Calculated properties

Crystal, Symmetry, System, expt., Theory, Remark, Result
monoclinic intermetallic CaAu8Al4, C2/m, "Ge_Al center, 1 in 8", -, PBEsol, -, mean density of states in a window of roughly ±0.4 eV centred on E_F 0.311 states/eV per atom
tetragonal intermetallic Nb4VRu, P4/mmm, "Pt_Ru center, 1 in 4", -, AM05, doubtful: it includes the strain energy of another functional's geometry, substitution energy E_sub -0.13 eV
orthorhombic N2TeZr2, Cmcm, -, -, PBEsol, -, calculated bandgap energy 0.00 eV
Y3Si2, P4/mbm, -, -, LDA, -, mean density of states in a window of roughly ±0.4 eV centred on E_F 0.856 states/eV per atom
hexagonal lanthanum iridium germanide (La2IrGe3), P6/mmm, "Ba_La center (next to 12 Ge), 1 in 8", -, MVS, -, mean density of states in a window of roughly ±0.4 eV centred on E_F 0.410 states/eV per atom
Sb2CrS6, P-1, "Se substituting for S (next to 1 Cr and 2 Sb), 1 in 24", -, M06-SX, -, total magnetic moment per cell 10 μ_B; largest atomic spin magnetic moment 3.192 μ_B
monoclinic scandium indium nitride (ScIn2N3), Cc, "Mg_In center (site 2 of 2), 1 in 12", -, HSE06, doubtful, total magnetic moment per cell 1 μ_B
tetragonal intermetallic CoAu8, I4/mmm, -, -, r2SCAN, "not the ground state; doubtful: the run may have ended in a false, metastable or unconverged electronic or spin state", formation energy from the elements 0.08 eV/atom
D019 InNi3, -, "Na_In center, 1 in 6", -, HSE06, doubtful: the cell isn't fully relaxed, substitution energy E_sub 1.52 eV
trigonal magnesium lanthanum nickel silicide (MgLaNi2Si2), P-3m1, "Mg_La^0 center, 24-atom cell, from the pure elements", -, r2SCAN+SOC, doubtful: it includes the strain energy of another functional's geometry, E_f 2.62 eV
MnNiF6, R-3, -, "saturation moment per atom 0.569 μB (LiSbF6 type, 4.2 K, magnetization vs 1/H)", r2SCAN+rVV10, -, net magnetic moment μ 0.62 μ_B/atom
trigonal Al2B6N5P3, P3m1, "S_P center (site 1 of 3), 16.7% S", -, TM, doubtful, total magnetic moment per cell 0.175 μ_B; largest atomic spin magnetic moment 0.025 μ_B
orthorhombic BaSSeTe, Pmm2, -, -, PBEsol, -, atomic volume 28.9 Å^3/atom
monoclinic actinium cobalt copper oxide (Ac2CoCuO6), C2/m, "V_Co^0 center, 40-atom cell", -, HSE06, -, largest atomic spin magnetic moment 1.288 μ_B
trigonal intermetallic Ba2IrZn6, P-3m1, -, -, OFR2, -, mean density of states in a window of roughly ±0.4 eV centred on E_F 0.537 states/eV per atom
hexagonal strontium copper silicide (SrCu3Si2), P6_3/mmc, -, -, PET-MAD-S 1.6 (machine-learned potential), -, formation energy from the elements -0.25 eV/atom